Q: What does PBEsol give for Mg2CdHgSe4 (Pm, #6)?
A: The average distance from the Se site to its 4 nearest neighbors is 2.638 Å.